Calculated properties

When Li$_{6}$Rh$_{2}$O$_{7}$ in P-1, triclinic is calculated with r2SCAN, the Rh 4d electron count per atom (filled states) is 7.0, the rhodium 4d band centre (filled states only, valence band top at zero) is -3.56 eV, the O 2p electron count per atom (filled states) is 5.1 and the oxygen 2p band centre (filled states only, valence band top at zero) is -3.58 eV.
We ran r2SCAN on Sr2AgZn in P21/m and found that its Ag 4d electron count per atom (filled states) is 9.9, its centroid of the occupied Ag 4d PDOS (E$_{F}$ = 0) is -5.08 eV, its Zn 3d electron count per atom (filled states) is 10 and its centroid of the occupied Zn 3d PDOS (E$_{F}$ = 0) is -7.45 eV.
When Cs$_{2}$CuICl$_{6}$ in I4/mmm, tetragonal is calculated with r2SCAN+rVV10, the Cs 5p electron count per atom (filled states) is 6.0, the cesium 5p band centre (filled states only, valence band top at zero) is -7.17 eV, the Cu 3d electron count per atom (filled states) is 9.3, the copper 3d band centre (filled states only, valence band top at zero) is -2.68 eV, the I 5p electron count per atom (filled states) is 4.5 and the iodine 5p band centre (filled states only, valence band top at zero) is -2.44 eV.
When Ti$_{2}$IrPdCu$_{2}$Ga$_{2}$ in P-4m2, tetragonal is calculated with r2SCAN, the Ti 3d electron count per atom (filled states) is 2.9, the centroid of the occupied Ti 3d PDOS (E$_{F}$ = 0) is -2.29 eV, the Ir 5d electron count per atom (filled states) is 8.0, the centroid of the occupied Ir 5d PDOS (E$_{F}$ = 0) is -3.35 eV, the Pd 4d electron count per atom (filled states) is 9.2 and the centroid of the occupied Pd 4d PDOS (E$_{F}$ = 0) is -4.01 eV.
When Ta$_{2}$Nb$_{5}$Au in I4/mmm, tetragonal is calculated with r2SCAN, the Ta 5d electron count per atom (filled states) is 4.0, the centroid of the occupied Ta 5d PDOS (E$_{F}$ = 0) is -1.69 eV, the Nb 4d electron count per atom (filled states) is 4.3, the centroid of the occupied Nb 4d PDOS (E$_{F}$ = 0) is -1.79 eV, the Au 5d electron count per atom (filled states) is 9.4 and the centroid of the occupied Au 5d PDOS (E$_{F}$ = 0) is -5.71 eV.
We ran r2SCAN+U on NiFe(PO$_{4}$)$_{2}$ in R3, rhombohedral and found that its Ni 3d electron count per atom (filled states) is 8.1, its nickel 3d band centre (filled states only, valence band top at zero) is -2.57 eV, its Fe 3d electron count per atom (filled states) is 5.6, its iron 3d band centre (filled states only, valence band top at zero) is -5.68 eV, its P 3p electron count per atom (filled states) is 1.0 and its phosphorus 3p band centre (filled states only, valence band top at zero) is -5.10 eV.
When LaPt$_{6}$Ga$_{4}$ in P-6m2, hexagonal is calculated with r2SCAN, the La 5d electron count per atom (filled states) is 2.1, the centroid of the occupied La 5d PDOS (E$_{F}$ = 0) is -3.12 eV, the La 4f electron count per atom (filled states) is 0.2, the centroid of the occupied La 4f PDOS (E$_{F}$ = 0) is -2.33 eV, the Pt 5d electron count per atom (filled states) is 9.0 and the centroid of the occupied Pt 5d PDOS (E$_{F}$ = 0) is -3.57 eV.
We ran r2SCAN on ZrIr$_{2}$In$_{7}$ in I4/mmm, tetragonal and found that its In 5p electron count per atom (filled states) is 2.0 and its centroid of the occupied In 5p PDOS (E$_{F}$ = 0) is -3.57 eV.
When LaPd$_{2}$Al$_{4}$ in Pnma, orthorhombic is calculated with r2SCAN, the La 5d electron count per atom (filled states) is 2.2, the centroid of the occupied La 5d PDOS (E$_{F}$ = 0) is -2.02 eV, the La 4f electron count per atom (filled states) is 0.1, the centroid of the occupied La 4f PDOS (E$_{F}$ = 0) is -1.61 eV, the Pd 4d electron count per atom (filled states) is 9.3 and the centroid of the occupied Pd 4d PDOS (E$_{F}$ = 0) is -4.03 eV.
When KBaGaF$_{6}$ in P312, trigonal is calculated with r2SCAN, the K 3p electron count per atom (filled states) is 6.0, the potassium 3p band centre (filled states only, valence band top at zero) is -9.04 eV, the Ba 5p electron count per atom (filled states) is 5.9, the barium 5p band centre (filled states only, valence band top at zero) is -8.58 eV, the Ga 4s electron count per atom (filled states) is 0.4 and the gallium 4s band centre (filled states only, valence band top at zero) is -4.26 eV.
We ran r2SCAN+rVV10 on Li$_{2}$BaThBr$_{8}$ in P2/m, monoclinic and found that its Ba 5p electron count per atom (filled states) is 6.0, its barium 5p band centre (filled states only, valence band top at zero) is -11.37 eV, its Th 6d electron count per atom (filled states) is 2.1, its Th 5f electron count per atom (filled states) is 0.6, its thorium 5f band centre (filled states only, valence band top at zero) is -1.03 eV and its Br 4p electron count per atom (filled states) is 5.5.
We ran r2SCAN on Rh$_{2}$Pt$_{5}$ in C2/m, monoclinic and found that its Rh 4d electron count per atom (filled states) is 8.2, its centroid of the occupied Rh 4d PDOS (E$_{F}$ = 0) is -2.78 eV, its Pt 5d electron count per atom (filled states) is 8.9 and its centroid of the occupied Pt 5d PDOS (E$_{F}$ = 0) is -3.56 eV.